DFT results

| Crystal | System | Method | Remark | Transition-state energy relative to the separated reactants [eV] | Reaction barrier from the adsorbed state [eV] | Transition-state destabilization by the inhibitor (positive if raised), inhibited minus uninhibited surface at their respective best sites [eV] |
|---|---|---|---|---|---|---|
| OH-terminated amorphous SiO$_2$ (4.1 OH nm⁻²) | reaction O-H* + HfCp2Me2 → O-Hf(C5H5)2Me* + CH4 (HfCp2Me2 = bis(cyclopentadienyl)dimethylhafnium) at a full inhibitor layer of acetic acid (bound by AcOH + OH* → C2H3O2* + H2O; 3.4 per nm²), 1.45 nm² periodic slab model | optB88-vdW//r2SCAN+rVV10 | not checked against measurements; one patch of a glass that a learned potential made; the slab has a lower form | 0.63 | 1.65 | 1.68 |